Computed values

ωB97M-V//ωB97X-D3(BJ) gives gaseous CH3C(CH2)C(CH2)2 (remark: not checked against measurements) an EA_adiab of 0.65 eV. ωB97M-V//ωB97X-D3(BJ) predicts that gaseous Hf(OMe)3(SMe) (name: (methanethiolato)trimethoxohafnium) (remark: not checked against measurements; the ion is at best metastable; a dipole-bound anion wouldn't show in this basis) has an EA_adiab of -0.37 eV. B2GP-PLYP-D3(BJ)//ωB97X-D3(BJ) predicts that gaseous Hf(NEtMe)2 (name: bis(ethylmethylamido)hafnium) (remark: not checked against measurements; more diffuse functions might bind the anion more) has an EA_adiab of -0.02 eV and a first VDE of the corresponding monoanion of 0.12 eV. CCSD(T)//ωB97X-D3(BJ) gives gaseous ZnMeF (name: fluoro(methyl)zinc) (remark: not checked against measurements; the ion is at best metastable; a dipole-bound anion wouldn't show in this basis) an EA_adiab of -0.08 eV. B2GP-PLYP-D3(BJ)//ωB97X-D3(BJ) gives gaseous TaH2 (name: tantalum dihydride) (remark: not checked against measurements; a ground state's spin is unsure; spin-contaminated) an EA_adiab of 0.82 eV. ωB97M-V//ωB97X-D3(BJ) predicts that gaseous HfCp(NMe2)2 (name: (cyclopentadienyl)bis(dimethylamido)hafnium) (remark: not checked against measurements; more diffuse functions might bind the anion more; the ion is at best metastable) has an EA_adiab of -0.02 eV and a first VDE of the corresponding monoanion of 0.03 eV. PBE0-D3(BJ)//ωB97X-D3(BJ) gives gaseous CuCp(NMe3) (name: (cyclopentadienyl)(trimethylamine)copper) (remark: not checked against measurements; the ion is at best metastable; a dipole-bound anion wouldn't show in this basis) an EA (adiabatic, anion made up of loosely associated fragments) of -0.50 eV. ωB97M-V//ωB97X-D3(BJ) gives gaseous SiCl2(NSi2H6) (name: dichloro(disilylamido)silicon) (remark: not checked against measurements) an EA_adiab of 2.76 eV. PBE0-D3(BJ)//ωB97X-D3(BJ) gives gaseous GaS (name: gallium monosulfide) (remark: this method's mean absolute error is over its lab check's limit) an EA_adiab of 2.65 eV. r2SCAN-D4//ωB97X-D3(BJ) gives gaseous IrOCl (name: chlorooxoiridium) (remark: not checked against measurements; a ground state's spin is unsure) an EA_adiab of 2.60 eV and a first VDE of the corresponding monoanion of 2.64 eV. B2GP-PLYP-D3(BJ)//ωB97X-D3(BJ) gives gaseous W(O)H2 (name: dihydridooxotungsten) (remark: not checked against measurements; a ground state's spin is unsure) an EA_adiab of 1.29 eV and a first VDE of the corresponding monoanion of 1.31 eV. r2SCAN-D4//ωB97X-D3(BJ) predicts that gaseous Hacnac (name: 4-methylamino-3-penten-2-one) (remark: this method's mean absolute error is over its lab check's limit; more diffuse functions might bind the anion more; the ion is at best metastable; a dipole-bound anion wouldn't show in this basis) has an EA_adiab of -0.27 eV. PBE0-D3(BJ)//ωB97X-D3(BJ) gives gaseous InH3(NHMe2) (name: (dimethylamine)trihydridoindium) (remark: not checked against measurements; the ion is at best metastable; a dipole-bound anion wouldn't show in this basis) an EA (adiabatic, anion made up of loosely associated fragments) of -0.01 eV. ωB97M-V//ωB97X-D3(BJ) predicts that gaseous Hf(OMe)3(PH3) (name: trimethoxo(phosphine)hafnium) (remark: not checked against measurements) has an EA (adiabatic, anion made up of loosely associated fragments) of 0.36 eV. ωB97M-V//ωB97X-D3(BJ) gives gaseous CH3C(O)CHCCF3 (remark: not checked against measurements) an EA_adiab of 2.72 eV. PBE0-D3(BJ)//ωB97X-D3(BJ) gives gaseous SnMe3(OSiMe3) (name: trimethyl(trimethylsiloxo)tin) (remark: not checked against measurements; the ion is at best metastable) an EA_adiab of -0.19 eV and a first VDE of the corresponding monoanion of 1.57 eV.